Simulation summary

MACE-MPA-0 (machine-learned potential) gives Cd₃In in R-3m (remark: doubtful: it relaxed to a cell whose proportions differ from the given one's by over 8%) a K_0 of 36 GPa.

PET-OMat-S (machine-learned potential) gives Hg2Zn3S5 in R3m a K_0 of 58 GPa.

MACE-MPA-0 (machine-learned potential) predicts that LaSc in P4/mmm has a K_0 of 35 GPa.

PET-OMAD-S+D3(BJ) (machine-learned potential) gives Sc₅AlN₆ in C2/m a K_0 of 220 GPa.

GGA-PBEsol gives ordered ZnSe₀.₅S₀.₂₅Te₀.₂₅ in Pm a K_0 of 63 GPa.

PET-OMat-S (machine-learned potential) gives Cs₃VCr₂F₁₂ in Amm2 a K_0 of 28 GPa.

GGA-PBEsol gives ordered Hf₀.₅Zr₀.₅N in P-6m2 a K_0 of 275 GPa.

GGA-PBE predicts that LiInAg₆O₄ in R-3m has a K_0 of 61 GPa.

GGA-PBEsol gives GaIn₂B₅N₈ in Pm a K_0 of 196 GPa.

r²SCAN predicts that Ge₅C₃ in P-43m has a K_0 of 139 GPa.

Tersoff (force field) gives ordered Si₀.₁₂₅Ge₀.₈₇₅ in P-43m a K_0 of 78 GPa.

GGA-PBEsol gives ordered In₀.₇₅Ga₀.₂₅P in P-43m a K_0 of 71 GPa.

SevenNet-l3i5 (machine-learned potential) gives Sr2MnSnO6 in P-3m1 a K_0 of 69 GPa.

PET-OMAD-S (machine-learned potential) predicts that ZnSiN₂ in R3m has a K_0 of 182 GPa.

GGA-PBEsol predicts that EuIn₂Bi₂ in P-3m1 has a K_0 of 38 GPa.

GGA-PBEsol gives AgAu in P4/mmm a K_0 of 147 GPa.

MACE-MPA-0 (machine-learned potential) predicts that Zr₂RuPtNi₂Si₄ in C222 has a K_0 of 184 GPa.

PET-OMat-S (machine-learned potential) predicts that WSiC₂ in P3m1 has a K_0 of 220 GPa.

WC gives AlInP2 in P-4m2 a K_0 of 75 GPa.

AM05 gives CuAgBr₂ in P-4m2 a K_0 of 38 GPa.

r²SCAN gives bcc Ta a K_0 of 203 GPa. Experiment gives it a bulk modulus of 192 GPa (bcc, Vinet fit, Ar pressure medium, high-pressure XRD).

LDA gives rock-salt PbSe in Fm-3m a K_0 of 60 GPa. Measurements on PbSe (Fm-3m) find a bulk modulus of 54 GPa (clausthalite).

MACE-MPA-0 (machine-learned potential) gives CaFe₂PAs in I4mm a K_0 of 98 GPa.

SevenNet-0 (machine-learned potential) predicts that SnAl2GeO6 in R3 has a K_0 of 158 GPa.